DFT results

## hydroxyl-covered (-111) face of monoclinic-phase HfO2 with 2.3 singly coordinated and 2.3 bridging OH species per nm², bis(ethylcyclopentadienyl)ruthenium adsorbed on a full inhibitor layer of aniline (bound by aniline + OH* → C6H6N* + H2O; 4.6 per nm²), 1.31 nm² supercell
HSE06-D3(BJ)//r²SCAN+rVV10 results
remark: not checked against measurements
adsorption energy for molecular (undissociated) adsorption, negative if favorable: -0.66 eV

## amorphous Si3N4, surface groups: 4.3 NH2/nm² + 4.3 NH/nm², (cyclopentadienyl)tris(dimethylamido)hafnium adsorbed on a full inhibitor layer of octylphosphonic acid (bound by OctPO3H2 + NH2* → PC8H18O3* + NH3; 4.3 per nm²), less one molecule per cell,, 1.16 nm² supercell
ωB97M-V//r²SCAN+rVV10 results
remark: not checked against measurements; one patch of a glass that a learned potential made; the reference layer relaxed to a lower form; the slab has a lower form
adsorption energy for molecular (undissociated) adsorption, negative if favorable: -0.85 eV

## amorphous Ta2O5 with 4.7 OH per nm², carrying the product of O-H* + RuCpEt(CO)2 → O-Ru(C5H5)(CO)2* + C2H6, reaction Ru(C5H5)(CO)2* + H2 → RuH(CO)2* + CpH, 1.27 nm² cell
rev-vdW-DF2//r²SCAN+rVV10 results
remark: not checked against measurements; one patch of a glass that a learned potential made; other bonds change too; the gaseous product is hardly bound there; the slab has a lower form
reaction energy to the adsorbed products, relative to the separated reactants: 1.11 eV

## amorphous SiO2 with 4.1 OH/nm², bis(1-dimethylamino-2-propoxo)nickel adsorbed, 1.45 nm² supercell
transition-state theory on optB88-vdW//r²SCAN+rVV10 results
remark: not checked against measurements; one patch of a glass that a learned potential made; the slab has a lower form
Arrhenius E_des for intact molecular desorption at 250 °C: 2.16 eV
log10 of the molecular desorption rate constant in s⁻¹ at 150 °C: -6.6
log10 of the molecular desorption rate constant in s⁻¹ at 250 °C: -1.7
log10 of the molecular desorption rate constant in s⁻¹ at 350 °C: 1.6
log10 of the molecular desorption rate constant in s⁻¹ at 450 °C: 4.0

## clean (110) facet of Mo, reaction MoF6 → MoF5* + F* at a full inhibitor layer of 3-hexyne (bound by hexyne → C6H9* + ½ H2; 3.3 per nm²), 1.54 nm² periodic slab, gas held at 10 Pa
transition-state theory on optB88-vdW//r²SCAN+rVV10 results
remark: not checked against measurements; from a constrained structure, not a true saddle; the adsorbed precursor is ionized, so this holds only at about one per cell; the product can fall back, so it assumes a further step that takes 1 s; the rate leaves out the wait in a deeper state, so may be far too fast; the top may be a constrained point on the way into the layer; with estimated vibrations
log10 of the site-normalized net reaction rate in s⁻¹ at 250 °C, with competing channels neglected: 2.7
log10 of the site-normalized net reaction rate in s⁻¹ at 400 °C, with competing channels neglected: 0.6
log10 of the site-normalized net reaction rate in s⁻¹ at 550 °C, with competing channels neglected: -1.7

## W(110), with half a layer of O in threefold hollows (2×1), bis(ethylcyclopentadienyl)ruthenium adsorbed on a full inhibitor layer of aniline (bound by aniline → C6H6N* + ½ H2; 3.5 per nm²), less one molecule per cell,, 1.70 nm² cell, gas at 10 Pa
transition-state theory on optB88-vdW//r²SCAN+rVV10 results
remark: not checked against measurements; with estimated vibrations
lg θ_eq for molecular adsorption at 250 °C, with no reactions considered: -1.9

## a-MoO3 with 4.1 OH/nm² (Mo native oxide model), reaction O-H* + Ru(tmm)(CO)3 → O-Ru(CO)3(tmm·H)* (Ru(tmm)(CO)3 = tricarbonyl(trimethylenemethane)ruthenium) at a full inhibitor layer of ethanol (bound by EtOH + OH* → C2H5O* + H2O; 3.4 per nm²), 1.46 nm² periodic slab, gas held at 10 Pa
transition-state theory on optB88-vdW//r²SCAN+rVV10 results
remark: not checked against measurements; from a constrained structure, not a true saddle; one patch of a glass that a learned potential made; the product can fall back, so it assumes a further step that takes 1 s; with estimated vibrations
log10 of the site-normalized net reaction rate in s⁻¹ at 150 °C, with competing channels neglected: 1.2
log10 of the site-normalized net reaction rate in s⁻¹ at 250 °C, with competing channels neglected: -1.1
log10 of the site-normalized net reaction rate in s⁻¹ at 350 °C, with competing channels neglected: -3.1

## bare TiN(100), reaction [C5H8N]* + Ru(tmm)(CO)3 → [C5H8N]Ru(tmm)(CO)2* + CO (Ru(tmm)(CO)3 = tricarbonyl(trimethylenemethane)ruthenium) at a full inhibitor layer of pentanenitrile (bound by BuCN → C5H8N* + ½ H2; 2.8 per nm²), 1.78 nm² cell, gas at 10 Pa
transition-state theory on optB88-vdW//r²SCAN+rVV10 results
remark: not checked against measurements; its electronic state is in doubt; with estimated vibrations
log10 of the site-normalized net reaction rate in s⁻¹ at 150 °C, with competing channels neglected: -12.0
log10 of the site-normalized net reaction rate in s⁻¹ at 250 °C, with competing channels neglected: -10.1
log10 of the site-normalized net reaction rate in s⁻¹ at 350 °C, with competing channels neglected: -8.9

## amorphous Al2O3 with 7.2 OH per nm², reaction [C2H5S2]* + MoCl5 → Cl* + [C2H5S2]MoCl4 at a full inhibitor layer of 1,2-ethanedithiol (bound by ethanedithiol + OH* → C2H5S2* + H2O; 2.7 per nm²), 1.11 nm² cell, gas at 10 Pa
transition-state theory on optB88-vdW//r²SCAN+rVV10 results
remark: not checked against measurements; one patch of a glass that a learned potential made; the separated products may be too high; the slab has a lower form; with estimated vibrations
Arrhenius desorption energy E_des of the gaseous product, T = 400 °C: 1.32 eV
log10 of the first-order rate constant for desorption of the gaseous product in s⁻¹ at 400 °C: 10.0

## clean (111) facet of Cu, reaction Ru(EtCp)2 → C14H17Ru* + H* (by C-H scission; Ru(EtCp)2 = bis(ethylcyclopentadienyl)ruthenium) at a full inhibitor layer of 1,2,4-triazole (bound by triazole → C2H2N3* + ½ H2; 5.4 per nm²), 1.48 nm² supercell
r²SCAN+rVV10 results
remark: not checked against measurements; the inhibitors move aside, over an unknown barrier
reaction energy to the adsorbed products, relative to the separated reactants: 0.31 eV

## clean (0001) facet of Ru, reaction RuCpEt(CO)2 → Ru(C5H5)Et(CO)* + CO* (RuCpEt(CO)2 = dicarbonyl(cyclopentadienyl)(ethyl)ruthenium) at a full inhibitor layer of butanethiol (bound by BuSH → C4H9S* + ½ H2; 5.7 per nm²), less one molecule per cell,, 1.57 nm² periodic slab, gas held at 10 Pa
transition-state theory on optB88-vdW//r²SCAN+rVV10 results
remark: not checked against measurements; from a constrained structure, not a true saddle; the inhibitors move aside, over an unknown barrier; the top may be a constrained point on the way into the layer; with estimated vibrations
log10 of the forward rate constant from the adsorbed state (s⁻¹) at 250 °C: -2.7

## clean (0001) facet of Co, reaction CoCp2 → C10H9Co* + H* (by C-H scission; CoCp2 = bis(cyclopentadienyl)cobalt) at a full inhibitor layer of acetic acid (bound by AcOH → C2H3O2* + ½ H2; 6.8 per nm²), 1.47 nm² periodic slab, gas held at 10 Pa
transition-state theory on r²SCAN+rVV10 results
remark: not checked against measurements; an unconfirmed saddle; assumes that the H is carried off; the inhibitors move aside, over an unknown barrier; with estimated vibrations
log10 of the site-normalized net reaction rate in s⁻¹ at 150 °C, with competing channels neglected: -28.8
log10 of the site-normalized net reaction rate in s⁻¹ at 250 °C, with competing channels neglected: -23.6
log10 of the site-normalized net reaction rate in s⁻¹ at 350 °C, with competing channels neglected: -20.0